magnesium zirconium titanium nitride Mg3Zr2TiN6 (space group #12) / DFT (r2SCAN) / elastic constant (C11) 313 GPa / elastic constant (C12) 110 GPa / elastic constant (C13) 132 GPa / elastic constant (C22) 459 GPa / elastic constant (C23) 59.1 GPa / elastic constant (C33) 395 GPa